Calculated properties

MACE-MPA-0 (machine-learned potential) run on CuIrRb4C4 (No. 164) finished: shear modulus (VRH average) = 16.47 GPa, VRH Young's modulus = 42.93 GPa, elastic stiffness coefficient c11 = 40.67 GPa, elastic stiffness coefficient c12 = 15.90 GPa, elastic stiffness coefficient c13 = 6.99 GPa, elastic stiffness coefficient c33 = 272.4 GPa
HSE06@PBE run on Cd3SSe2(100) surface (No. 119), 4.3 Å film finished: IP = 6.32 eV
LDA run on B2NP (Cm), neutral B vacancy (site 6 of 6), 24-atom cell, from the pure elements (remark: doubtful: it includes the strain energy of another functional's geometry) finished: defect formation energy = 2.97 eV
HSE06@PBE run on GaN, (110) surface slab, about 10 Å thick, with In for the outermost Ga finished: IP = 5.47 eV
TASK run on Cd4ZnS3Se2 (Cm) finished: effective mass of electrons = 0.19 m_e
PBE run on MoN (P63/mmc) (remark: doubtful: the k-mesh, or the interpolation on it, may be too coarse) finished: mean density of states in a window of roughly ±0.4 eV centred on EF = 0.425 states/eV per atom
r2SCAN run on SnSi2O6 (No. 5) finished: formation energy from the elements = -2.49 eV atom⁻¹
WC run on InTe(101) surface (No. 140), 8.1 Å film finished: E_vac − E_CBM = 3.99 eV
PBE run on CrLiO2 (No. 12), neutral Cr antisite on the Li site, 32-atom cell, from the pure elements finished: defect formation energy = 4.25 eV
r2SCAN run on hexagonal La2O3 (P-3m1), (0001) surface, 12.1 Å film finished: IP = 5.71 eV
PBEsol run on Pt2GeSi (Pmn21), (100) surface, 3.6 Å film finished: WF = 4.89 eV
PBE run on BiCuOTe (No. 129), neutral missing O atom, 32-atom cell, from the pure elements finished: defect formation energy = 3.01 eV
MACE-MPA-0 (machine-learned potential) run on SnTiBa2O6 (No. 99) finished: volume per atom = 14.0 Å³/atom
MACE-MPA-0+D3(BJ) (machine-learned potential) run on ScSbSe2Te (No. 160) finished: formation energy from the elements = -0.94 eV atom⁻¹
PBEsol run on HgCdTe2(11-20) surface (No. 156), 6.9 Å film finished: IP = 5.30 eV
r2SCAN run on rock-salt KCl (Fm-3m) finished: computed smallest direct gap = 5.961 eV [experimental value: band gap 8.4 eV (direct)]
PBEsol run on PtHfSi (No. 62), neutral Si antisite on the Pt site, 24-atom cell, from the pure elements (remark: doubtful: it includes the strain energy of another functional's geometry) finished: defect formation energy = 2.23 eV
PBEsol run on L11 CuPt, Pd incorporated on the Pt sublattice, 1 in 16 finished: mean density of states in a window of roughly ±0.4 eV centred on EF = 0.500 states/eV per atom
PET-MAD-S 1.6 (machine-learned potential) run on PtAs (No. 194) finished: formation energy from the elements = -0.29 eV atom⁻¹
HSE06 run on TiSc2SiO7(010) surface (No. 8), 4.3 Å film finished: IP = 6.36 eV
GFN1-xTB (tight binding) run on TaSi4C5 (No. 156), N incorporated on the C sublattice (site 5 of 5), 1 in 20 finished: mean density of states in a window of roughly ±0.4 eV centred on EF = 0.231 states/eV per atom
r2SCAN+D3(BJ)-ATM run on FeSi-type RuSi(001) surface, 21.3 Å film finished: surface energy per unit area = 2.55 J/m2
PBEsol run on AlN(110) surface (No. 216), 7.8 Å film finished: IP = 5.53 eV [experimental value: AlN (P63mc): ionisation energy 9.5 eV (air-exposed epitaxial film, unchanged after sputter and anneal, synchrotron ARUPS)]
PBE+D3(BJ) run on BiSbTe3 (No. 160), nanosheet, 3 layers finished: cleaving energy = 0.47 J/m2